Calculated properties

## MgCdTe2 in P3m1, Te on Cd's site
r2SCAN+rVV10 with HSE06 band edges results
transition level ε(-/2-) measured from the VBM: 1.58 eV
transition level ε(-/2-) measured down from the CBM: 0.64 eV

## UPd2Ga in Pnma, (110) surface, ending in PdGa over UPd
r2SCAN results
isotropic surface stress f (tensile positive): 0.8 N/m

## calcium aluminum oxide (Ca$_{2}$Al$_{2}$O$_{5}$) in #46, neutral aluminum vacancy (V$_{\mathrm{Al}}$), Wyckoff position 4b (0.25, 0.57, 0.04), in the Al-rich limit
r2SCAN results
defect formation energy: 10.59 eV

## Ni7Pt in Fm-3m, neutral Pt vacancy, Pt-rich
r2SCAN results
unrelaxed formation energy E$_{f}$: 2.60 eV
change in total magnetization: 0.4 μB